DFT results

- Pmn21 Cu2MgSiSe4(010) on P63/mmc MnTe(10-10): r²SCAN+rVV10 ideal work of separation 0.442 J m-2, closest atomic contact across the interface 2.68 angstrom, interface dipole Δ 0.482 eV
- bcc Nb(110)/hexagonal CaAgAs(10-10) junction: r²SCAN+rVV10 (remark: this method failed a lab check: work of separation) ideal work of separation 2.85 J m-2
- orthorhombic GeSe(100)/half-Heusler YPtSb(110) junction: r²SCAN+rVV10 ideal work of separation 0.964 J m-2, closest atomic contact across the interface 2.46 angstrom, interface dipole Δ 0.368 eV
- fcc Ni(111)/hexagonal BN(0001) junction: r²SCAN+rVV10 (remark: this method failed a lab check: work of separation) ideal work of separation 1.02 J m-2
- CaFe2O4-type SrIn2O4(001)/cubic AlP(110) junction: r²SCAN+rVV10 ideal work of separation 1.04 J m-2, closest atomic contact across the interface 1.70 angstrom, interface dipole Δ -1.17 eV
- zircon-type ZrSiO4(100)/cubic BAs(111)A junction, lattice match 2: r²SCAN+rVV10 ideal work of separation 1.35 J m-2, closest atomic contact across the interface 1.48 angstrom, interface dipole Δ 0.0265 eV
- α-Ta(110)/cubic BaSnO3(110) junction: r²SCAN+rVV10 (remark: this method failed a lab check: work of separation) ideal work of separation 3.52 J m-2
- orthorhombic Nb3B4(101)/monoclinic Bi2O3(11-1) junction: r²SCAN+rVV10 (remark: this method failed a lab check: work of separation) ideal work of separation 2.64 J m-2
- P-3m1 SiTe2(01-11) on Pnma SrCaSi(101): r²SCAN+rVV10 (remark: this method failed a lab check: work of separation) ideal work of separation 1.19 J m-2
- orthorhombic TiSi(001)/monoclinic Cu2SnS3(010) junction: r²SCAN+rVV10 (remark: this method failed a lab check: work of separation) ideal work of separation 1.79 J m-2
- α-SrTa2O6(100)/orthorhombic BaTiO3(010) junction: r²SCAN+rVV10 ideal work of separation 2.45 J m-2, closest atomic contact across the interface 2.08 angstrom, interface dipole Δ 0.647 eV
- bcc Na(110)/α-MoB(001) junction, lattice match 2: r²SCAN+rVV10 ideal work of separation 1.24 J m-2, closest atomic contact across the interface 2.53 angstrom, Φ(Na) − Φ(MoB) -1.75 eV